LAK run on CaZn5 in No. 191 (remark: not checked against measurements) finished: ρλ along the a axis at constant λ = 12.6 ×10⁻¹⁶ Ω m², (ρ₀λ)_c, constant mean free path = 11.4 ×10⁻¹⁶ Ω m², direction-averaged ρ₀λ product (constant mean free path approximation) = 12.1 ×10⁻¹⁶ Ω m²
RPBE ΔSCF on r²SCAN+rVV10 geometries run on pristine Mo(110), O atom (bonded to 3 Mo of the surface) of the adsorbed product of the step OH* → O* + H* (earlier: OH is adsorbed alone), coverage 0.89 per nm² (remark: the product may have lower forms) finished: O 1s core-electron binding energy (CEBE) from E_F on a scale anchored to one measured line = 530.34 eV